DFT results

compound, case, functional, remark, net growth per cycle of cobalt at a deposition temperature of 400 °C [atoms/nm²], net growth per cycle of silicon at a deposition temperature of 400 °C [atoms/nm²]
Co2(CO)8/SiH3N(CH3)2 thermal ALD of CoSi2 (Co2(CO)8 dosed first) on Si-terminated CoSi2(111), "doses: 10 Pa for 2 s then 100 Pa for 10 s, with 5 s purges", a mean-field microkinetic model on optB88-vdW//rev-vdW-DF2 (worse than guessing on published processes), "this model missed its lab check; growth from the precursor alone may be false; the model has no sink for the precursor's carbon, so any that stays limits growth; saturation is unsure, as dense layers rebuild the surface; unlimited, CVD-like growth from an endless supply of gas, with solid C favoured", 10, 20
CpCo(CO)2/purge/Si2Cl6/purge/H2/purge cycle for thermal CoSi ALD on the Co/Si-terminated CoSi(100) substrate, "doses: 10 Pa for 2 s then 100 Pa for 10 s then 100 Pa for 10 s, with 5 s purges", a mean-field microkinetic model on rev-vdW-DF2 (worse than guessing on published processes), "this model missed its lab check; growth from the precursor alone may be false; the model has no sink for the precursor's carbon, so any that stays limits growth; some by-products' volatility is assumed; self-limited growth, off the film's composition", 4.2, 1.6